First-principles data

NiCu5 (#164), (11-20) slab, 3.8 Å slab | WC | work function Φ: 4.41 eV